DFT results

At the r²SCAN+rVV10 with HSE06 band edges level, the VFeSb(110)/SiGe(110) heterointerface shows a valence offset (film less substrate) of -0.08 eV and a conduction offset (film less substrate) of 0.36 eV.
At the r²SCAN+rVV10 level, a CsAu(110)/Ba2ZnN2(110) stack shows a work of separation of 0.49 J/m², a shortest distance across of 3.31 Å and an interface dipole of -0.22 eV.
According to DFT-r2SCAN, Au on amorphous HfSiO4 (remark: a learned potential made the glass) has a work function of the parted electrode of 5.119 eV and a unrelaxed work of separation of 0.215 J/m².
According to r²SCAN+rVV10, a PdF4(110)/TlInSe2(110) stack has a work of separation of 1.34 J/m², a shortest distance across of 2.21 Å and an interface dipole of 3.91 eV.
According to r²SCAN with hybrid band edges, amorphous La0.7Al0.3O1.5 on SiGe3 (remark: a learned potential made the glass; this method failed its lab check) has an electron barrier of 2.613 eV and a hole barrier of 2.075 eV.
According to HSE06 + spin-orbit coupling, the junction between Al0.5625Ga0.4375As0.4375P0.5625 and GaAs, (001) orientation, at the in-plane lattice constant of GaAs has an electron barrier from the first layer into the second of -0.046 eV, a hole barrier from the first layer into the second of -0.508 eV, a theoretical first layer's gap of 1.858 eV and a theoretical second layer's gap of 1.304 eV.
At the r²SCAN with HSE06 band edges level, a VNi3/SiGe(100) Schottky contact (remark: this method failed its lab check) shows an electron barrier of 0.64 eV and a hole barrier of 0.39 eV.
According to r²SCAN+rVV10 with HSE06 band edges, the Na(100)/AlP(110) interface (remark: this method failed a lab check: a barrier's change between two metals on one substrate) has an electron barrier of 0.77 eV and a hole barrier of 1.49 eV.
At the r²SCAN+rVV10 with HSE06 band edges level, F-43m ZnTe(110) on F-43m AlSb(110) (remark: this method missed its lab check) shows a conduction offset (film less substrate) of 0.10 eV.
According to DFT-r2SCAN, the HfO2–crystalline HfTaN2 interface (remark: a learned potential made the glass; this method failed its lab check) has an effective work function of 3.982 eV.
According to DFT-r2SCAN, In in place of Ge at the interface of NiGe(010) on Ge(001) (1.55×10¹⁴ per cm²) (remark: an idealized interface; this method failed its lab check) has a segregation energy (from the interior of Ge) of -0.84 eV, a segregation energy (from the interior of NiGe) of -0.27 eV and a partition energy (inside NiGe less inside Ge) of -0.56 eV.
According to r²SCAN+rVV10, the ML MoSe2/PtTe2 interface has a unrelaxed work of separation of 0.289 J/m², a spacing of 3.508 Å, a work function of the contact of 4.419 eV and a change of vacuum level on adding the sheet of 0.032 eV.
According to DFT-r2SCAN, gallium replacing germanium or silicon at the interface of Si0.5Ge0.5 grown on (001)-oriented germanium (1.55×10¹⁴/cm²) (remark: the alloy is an ordered stand-in) has an energy relative to the main interface site (in place of Ge, in the interior of Ge) of -0.03 eV, an energy relative to the main interface site (in place of Ge, in the sixth atomic layer of Ge) of -0.02 eV, an energy relative to the main interface site (in place of Ge, in the third atomic layer of Ge) of 0.00 eV, an energy relative to the main interface site (in place of Ge, in the second atomic layer of Ge) of 0.01 eV, an energy relative to the main interface site (in place of Ge, in the first atomic layer of Ge) of 0.06 eV and an energy relative to the main interface site (in place of Ge, in the first atomic layer of Si0.5Ge0.5) of 0.08 eV.
According to DFT-r2SCAN, Te impurity on the N site at the Pt(311)/GaN(10-10) interface (2.02×10¹⁴/cm²) (remark: a lone dopant may differ; an idealized interface; this method failed its lab check on Si and Ge) has a shift of the electron barrier (doped less clean) of -0.28 eV.
At the r²SCAN+rVV10 level, a WC(10-10)/Cu2GeTe3(010) stack shows a work of separation of 1.43 J/m², a shortest distance across of 2.01 Å and a contact potential of 0.80 eV.
At the r²SCAN+rVV10 with HSE06 band edges level, the PtAs2(100)/YInO3(10-10) heterointerface shows a valence offset (film less substrate) of 2.41 eV.
According to r²SCAN+rVV10, a ScAl3(100)/SrBi2Ta2O9(100) stack (remark: this method failed a lab check: work of separation) has a work of separation of 4.93 J/m².
At the r²SCAN+rVV10 level, Rh(111) in contact with polar orthorhombic hafnia-type HfO2(100) (remark: this method failed a lab check: a work of adhesion's change between two substrates) shows a work of separation of 1.62 J/m², a work of adhesion (at most twice the metal's surface energy) of 1.62 J/m² and a contact angle of 113 degrees.
According to r²SCAN with HSE06 band edges, a Ti2AlC/AlGaAs2(001) Schottky contact (remark: this method failed a lab check: a barrier's change between two contacts on one III–V crystal; this method failed a lab check: a barrier's change between two nitrides or other such compounds on Si or Ge) has an electron barrier of 0.77 eV and a hole barrier of 0.97 eV.
According to r²SCAN+rVV10 with HSE06 band edges, the P(010)/LaTaO4(100) heterointerface has a valence offset (film less substrate) of 2.52 eV and a conduction offset (film less substrate) of -2.09 eV.
According to DFT-HSE06, the AlAs/GaAs(001) heterojunction with an interfacial Cu interstitial (1.56×10¹⁴/cm²) has a segregation energy (from the interior of GaAs) of -0.15 eV, a segregation energy (from the interior of AlAs) of 0.01 eV and a partition energy (inside AlAs less inside GaAs) of -0.16 eV.
At the HSE06 + spin-orbit coupling level, the junction between AlSb and HgCdSe (Hg content 31.25%), (110) orientation, at the in-plane lattice constant of Hg0.3125Cd0.6875Se (remark: this method failed a lab check: barrier for electrons) shows an electron barrier from the first layer into the second of -1.553 eV.
According to r²SCAN+rVV10, Ca(001) in contact with Al-terminated Ti2AlN(0001) has a work of separation of 1.47 J/m², a work of adhesion (at most twice the metal's surface energy) of 1.10 J/m², a contact angle of 0 degrees and a spacing of 2.49 Å.
According to r²SCAN+rVV10, the CdSnP2(100)/MgGeAs2(100) heterointerface, lattice match 2 (remark: not checked against measurements) has a valence offset (film less substrate) of 0.00 eV and a conduction offset (film less substrate) of -0.38 eV.